Computed values

With GGA-PBEsol, we obtain for the band of the symmetric Ru-C stretch of CH bonded to two C and Ru (mixed with the skeletal bend at Ru bonded to seven C and O; one mode per cell) at the reacting site before the step O-Ru(C5H5)(CO)2* + H2O → O-Ru(OH)(CO)2* + CpH (earlier: RuCpEt(CO)2 binds at O-H and loses Et as C2H6) on low-cristobalite SiO<sub>2</sub>(101) (single-silanol coverage: 4.9 nm⁻²) (in-plane cell area of 1.6 nm²) an average length of the bonds undergoing the stretching vibration of 2.272 Å.

With r2SCAN+rVV10, we obtain for the band of the C-C stretch of CH2 bonded to C and Si (mixed with the C-C stretch of CH3 bonded to C; rock of CH3 bonded to C; the lower in wavenumber of 2 such; one mode per cell) at the reacting site after the step N-H* + Si(nPr)(OMe)3 → N-Si(nPr)(OMe)2* + MeOH on (0001)-oriented β-Si<sub>3</sub>N<sub>4</sub> with 6.0 NH<sub>2</sub> and 6.0 NH surface species per nm² (in-plane cell area of 1.5 nm²) (remark: the product may have lower forms) an average length of the bonds undergoing the stretching vibration of 1.531 Å, a Cartesian spring constant between the bonded atoms along the internuclear axis of 16.9 eV/Å² and a contribution of the assigned motion to the band of 30 %.

Calculations on the band of the Hf-O stretch of O bonded to Hf and three La (mixed with the La-O stretch of O bonded to Hf and three La; one mode per cell) at the reacting site before the step O-HfCl3* + H2O → O-HfCl2(OH)* + HCl (earlier: HfCl4 binds at O-H and loses Cl as HCl) on hydroxylated hexagonal La2O3(0001), with 10.0 OH per nm² (1.2 nm² cell) with rev-vdW-DF2 (remark: one of several forms of this termination) yield an average length of the bonds undergoing the stretching vibration of 1.964 Å.

Calculations on the band of the O-H stretch of weakly hydrogen-bonded OH bonded to two Hf (the higher in wavenumber of 2 such; 2 modes per cell) at the reacting site before the step O-H* + O-HfCl3* → (O)2HfCl2* + HCl (earlier: HfCl4 binds at O-H and loses Cl as HCl) on amorphous HfO<sub>2</sub> with a surface OH density of 6.7 nm⁻² (in-plane cell area of 1.2 nm²) with r2SCAN+rVV10 (remark: one small patch, and a learned potential made the glass) yield an average length of the bonds undergoing the stretching vibration of 0.965 Å, a Cartesian spring constant between the bonded atoms along the internuclear axis of 47.8 eV/Å² and a d<sub>HB</sub>(H···Cl/O) of 2.57 Å.

Calculations on the band of the C-H stretch of CH3 bonded to N (the lower in wavenumber of 2 such; 2 modes per cell) at the reacting site before the step NMe2* → MeN=CH2* + H* (earlier: NMe2 is adsorbed alone) on Mo(110) (clean) (in-plane cell area of 1.1 nm²) with rev-vdW-DF2 yield an average length of the bonds undergoing the stretching vibration of 1.114 Å.

With GGA-PBEsol, we obtain for the band of the antisymmetric C-H stretch of CH3 bonded to Al (10 modes per cell) at the reacting site after the step O-SiMe3* + Al2Me6 → O-Al2Me5* + SiMe4 (earlier: SiMe3(NMe2) binds at O-H and loses NMe2 as HNMe2) on hydroxylated α-Al<sub>2</sub>O<sub>3</sub>(0001) surface with 15.3 bridging OH groups per nm² (in-plane cell area of 1.4 nm²) (remark: the product may have lower forms) an average length of the bonds undergoing the stretching vibration of 1.106 Å.

With rev-vdW-DF2, we obtain for the band of the C-C stretch of CH bonded to two C and W (mixed with the bend of CH bonded to two C and two W; bend of CH bonded to two C and W; the highest in wavenumber of 3 such; one mode per cell) at the reacting site after the step aniline → NHPh* + H* (aniline dissociates at a bond to H) on bare W(110) (1.1 nm² cell) (remark: the product may have lower forms) an average length of the bonds undergoing the stretching vibration of 1.441 Å.

Calculations on the band of the symmetric Cu-N stretch of N bonded to two C and two Cu (mixed with the motion of the slab's own bonds; one mode per cell) at the reacting site after the step SiMe3(NMe2) → SiMe3* + NMe2* on bare Cu(110) (1.1 nm² cell) with rev-vdW-DF2 (remark: the product may have lower forms) yield an average length of the bonds undergoing the stretching vibration of 1.984 Å.